Simulation summary

Hf1 O4 Zr1 [P-1], Ag_{Zr} center, alloy with ordered site occupancies by DFT-r2SCAN → net atomic charge of Ag from Bader analysis, defect charge state +1 1.24 e, net atomic charge of Ag from Bader analysis, defect charge state -1 1.24 e, net atomic charge of Ag from Bader analysis, defect charge state -2 1.03 e, net atomic charge of Ag from Bader analysis, defect charge state -3 0.69 e
orthorhombic (Pca2_1) HfO2(001) ferroelectric capacitor with Mo(110) electrodes at zero bias, 8 cation planes thick, bcc Mo strained to fit the film, abrupt single-domain model, polarization counted from cubic fluorite, with 1/2 O added for each outermost cation at its top interface, polarized toward the top interface, planes counted from the interface that the polarization points away from by r2SCAN+rVV10 (remark: not checked against measurements) → local density of states at the Fermi energy in cation plane 1 0.094 per eV per cation, local density of states at the Fermi energy in cation plane 2 0.0055 per eV per cation, local density of states at the Fermi energy in cation plane 3 0.00030 per eV per cation, local density of states at the Fermi energy in cation plane 4 2.2e-05 per eV per cation, local density of states at the Fermi energy in cation plane 5 3.2e-05 per eV per cation, local density of states at the Fermi energy in cation plane 6 0.00045 per eV per cation
pristine (0001) facet of hexagonal-phase La2O3, C atom (bonded to 3 H and N; one of 8 alike) of intact adsorbed Hf(NMe2)4, at a coverage of 0.83/nm² by PBEsol ΔSCF on r2SCAN+rVV10 geometries (remark: its lab check passed, but had no case like this; a little less sure, as it converged slowly) → C 1s BE (vs. E_vac of the adsorbate-free surface, one-point calibration to experiment) 290.01 eV
wurtzite GaN [P63mc], Mg on Ga's site next to Mn on Ga's site, charge -1, spin 2, about Cs symmetry, nucleus: Ga with 4 N at 1.95 to 1.96 Å, 3.17 Å from the atom with the most spin, mean of 2 alike by DFT-HSE06 (remark: the isotropic part lacks core polarization) → ⁶⁹Ga principal hyperfine coupling constant (smallest in magnitude) 7.99 MHz, middle principal value of A(⁶⁹Ga) by magnitude 8.20 MHz, ⁶⁹Ga principal hyperfine coupling constant (largest in magnitude) 10.1 MHz
a-Ga-Zn-O (cation ratio Ga:Zn = 1:2), O vacancy with one H 2.1 Å away (charge 0; as H on metal; the missing O was bonded to 1 Ga and 3 Zn; the metals nearest to the vacant site are Ga at 1.7 Å, Zn at 2.1 Å, Zn at 2.4 Å, Zn at 2.4 Å and Zn at 3.3 Å) by HSE06 on r2SCAN geometries (remark: not checked against measurements; a learned potential made the glass; it may ionize in a larger cell; this form is never the stable one in HSE06) → standard deviation σ of the entire In, Ga and H hyperfine pattern in ESR 118.2 mT, second-moment width √M2 of the full In, Ga and H ESR hyperfine envelope omitting the nucleus with the largest share of M2 4.7 mT, spin-density participation ratio normalised to a cell of about 160 atoms 0.031
zinc-blende SiGe [F-43m], interstitial vanadium (V, which isn't a vacancy), an ordered alloy, charge +1, spin 2, about Td symmetry, nucleus: Ge with 4 Si at 2.40 to 2.46 Å and 1 V at 2.81 Å, 2.81 Å from the atom with the most spin, mean of 6 alike by DD-PBE0 on HSE06 geometries (remark: the ground state is unsure; a mean over unlike nuclei or directions; the isotropic part lacks core polarization) → isotropic component of the germanium-73 hyperfine tensor 1.24 MHz, anisotropic ⁷³Ge hyperfine coupling constant b (A∥ = a + 2b) -1.01 MHz
(101) surface of α-cristobalite SiO2 with 4.9 Q³ silanols per nm², reaction O-H* + Al(OMe)3 → O-Al(OMe)2* + MeOH (first ligand exchange), calculated in a cell of 1.63 square nanometers by HSE06-D3(BJ)//r2SCAN+rVV10 → calculated energy gap of the unreacted thin slab including surface states 7.75 eV, E_HOMO (slab, vs. vacuum, before reaction) -9.19 eV, slab ε_LUMO referenced to the vacuum level (before reaction) -1.44 eV, calculated thin-slab band gap including surface states at the transition state 6.32 eV, calculated band gap of the thin slab after the reaction step (surface states included, any gas-phase product removed) 6.45 eV, slab HOMO energy vs. vacuum after reaction (any gas-phase product removed) -7.80 eV
HfO2(-111) (monoclinic, clean surface), one impact of a neutral 25 eV C atom, normal incidence, impact line 0.80 Å from an O atom 1.2 Å below the top and 1.59 Å from a Hf atom 1.2 Å below the top, slab at 0 K by PBEsol on r2SCAN geometries (remark: not checked against measurements; one trajectory, not a mean) → lasting energy change of the relaxed slab holding the C and whatever left it, at rest, relative to the untouched slab and the free projectile -4.06 eV